First-principles data

compound  space group  method  calculated bandgap [eV]
NiAu7  I4/mmm  BEEF-vdW  0.00